DFT results

When In substituting for Ti in TiSi2O6 [C222] (1 in 4) is calculated with DFT-PBE, the calculated largest energy gap near the Fermi level is 3.821 eV and the calculated gap between the highest occupied and lowest unoccupied levels is 0.000 eV. We ran DFT-PBE on nitrogen-site carbon (next to 4 In and 2 Sc) in Sc2InN3 [I4/mmm, No. 139] (1 in 15) and found that its calculated largest energy gap near the Fermi level is 0.268 eV and its calculated gap between the highest occupied and lowest unoccupied levels is 0.000 eV. We ran DFT-PBE on a neutral Zn vacancy (site 4 of 4) in HgZn4Te5 [Cm] (30-atom cell) (remark: doubtful) and found that its calculated largest energy gap near the Fermi level is 0.467 eV. We ran PBE+D3(BJ) on P substituting for S (site 3 of 3) in W2S3Te [P3m1] (1 in 12) and found that its calculated largest energy gap near the Fermi level is 0.227 eV and its calculated gap between the highest occupied and lowest unoccupied levels is 0.000 eV. We ran hybrid DFT (HSE06) on fluorine-site oxygen (site 2 of 4) in Mg3NiF8 [P2/m, No. 10] (12.5% O) (remark: doubtful) and found that its calculated largest energy gap near the Fermi level is 3.100 eV. We ran DFT (r2SCAN) on wurtzite cadmium sulfide [P6_3mc, No. 186] and found that its calculated largest energy gap near the Fermi level is 1.619 eV and its calculated gap between the highest occupied and lowest unoccupied levels is 1.619 eV. When it is measured, the band gap is 2.42 eV (wurtzite, at Γ). We ran hybrid DFT (HSE06) on carbon-site nitrogen (site 1 of 4) in 8H-silicon carbide (12.5% N) and found that its calculated largest energy gap near the Fermi level is 1.575 eV and its calculated gap between the highest occupied and lowest unoccupied levels is 0.000 eV. Experiment gives undoped SiC (8H, P63mc) a band gap of 2.86 eV (indirect, exciton gap). When zinc-blende GaP [F-43m] is calculated with DFT (LDA), the calculated largest energy gap near the Fermi level is 1.371 eV and the calculated gap between the highest occupied and lowest unoccupied levels is 1.371 eV. In the lab, it shows a band gap of 2.25 eV (zincblende, indirect).